Simulation summary

- MgCd4S3Se2 in R3m, (11-20) surface, 8.3 Å film: r²SCAN+D3(BJ) surface energy 0.55 J/m²
- PdCu4 in C2/m, Au substituting for Pd, 1 in 6: r2SCAN substitution energy 0.27 eV
- Al2Ga2NPAs2 in C2: mBEEF energy of mixing from Ga4NPAs2 and Al4NPAs2 in the I-42m structure -1.791 meV/atom
- HfTeH2 in R3m: LAK hole mass (harmonic mean over directions) 0.275 m_e
- BaAs3 in P21/c, (010) face, film 7.8 angstroms in thickness: PBEsol surface energy 0.45 J/m²
- Al12Sc3ZrHf4 in P1: PET-OMat-S (machine-learned potential) shear modulus (Hill average) 60.24 GPa, Young's modulus (Hill average) 149.8 GPa, highest zone-centre vibration of the computed cell 376.3 cm⁻¹, energy of mixing from HfZrAl3 and HfScAl3 in the C2 structure 2.197 meV/atom, Poisson's ratio (Hill average) 0.243, longitudinal speed of sound in a polycrystal 5.627 km/s
- chalcopyrite SnZnAs2 in I-42d, Si at the Zn position, substitution level 1/10: HSE06 calculated widest gap near the Fermi level 0.453 eV, calculated gap between filled and empty levels 0.000 eV; vs expt.: undoped SnZnAs2 (I-42d): band gap = 0.73 eV
- SnYSe2O in Cmme, Gd at the Y position, substitution level 1/6: r²SCAN+D3(BJ) (remark: doubtful: it includes the strain energy of another functional's geometry) substitution energy 0.23 eV
- AgNiTi in I4mm, Al at the Ni position, substitution level 1/9: r²SCAN+rVV10 substitution energy 0.47 eV
- In2BaTe4 in P4/nbm, (101) face, film 13.6 angstroms in thickness: r2SCAN calculated band gap 1.35 eV
- MgHg3S4 in P-43m, Au substituting for Mg, 1 in 4: r²SCAN+SOC substitution energy 4.11 eV
- CoNi2Zn in I4/mmm, (100) surface, 3.5 Å film: HSE06 (remark: doubtful: the cells may be in different spin or electronic states, so their differences needn't come from the stated change) density of states within about 0.2 eV of the Fermi level 0.177 states/eV per atom, spin polarisation near the Fermi level 45.46 %, largest spin moment on one atom 2.240 μB